Calculated properties

LaYC (space group P3m1) by r2SCAN+rVV10 → energy cost of exfoliation per unit area (ΔE_exf) 84.2 meV Å⁻², energy per atom required to isolate a layer from the bulk 322 meV/atom, exfoliation energy for a more favorable stacking order 87.8 meV Å⁻², N(E_F) of the monolayer 0.58 per eV per atom, vacuum potential jump across the isolated layer 0.69 eV
Sc5Si2Te (space group I4/mcm), (110) surface, ending in Sc2Te2 over 2 Sc and, on the other side, ending in 2 Sc over Si by DFT (r2SCAN) → avg. surface energy γ_s 1.32 J m-2, azimuthally averaged mean surface stress (tensile > 0) 1.5 N/m
Ca4GeN4(001) surface (space group P21/c, no. 14), top layer Ca, then N by DFT (r2SCAN) → energy separation of unfilled surface states below the conduction-band bottom 0.74 eV, direction-averaged surface stress (tensile positive) 0.8 N/m
BiCrO3 (space group Pnma), (010) surface, ending in half a plane of BiO over O by r2SCAN+U → outward displacement of the outermost Bi atoms relative to the slab centre 0.05 Å, outward displacement of the outermost O atoms relative to the slab centre -0.17 Å
AlAu(100) surface (space group P21/m, no. 11), top layer Al, then Au by DFT (r2SCAN) → direction-averaged surface stress (tensile positive) -0.9 N/m
Mg4NiO5(31-2) surface (space group C2/m, no. 12), top layer Mg4NiO5, then Mg4NiO5, from the bulk band edges by r2SCAN+U → ionization energy 4.94 eV
Al2AsCuSe2(100) surface (space group I-4m2, no. 119), top layer Al2AsCuSe2, then Al2AsCuSe2, from the bulk band edges by DFT (r2SCAN) → conduction band minimum below the vacuum level 3.91 eV
AlNO2Zn2 (space group Cmc21, no. 36), vacancy on the zinc sublattice by DD-RSH-CAM (remark: further charges may be stable) → (−2/−1) thermodynamic transition level above the valence band edge 3.68 eV, (−2/−1) thermodynamic transition level below the conduction band edge 0.73 eV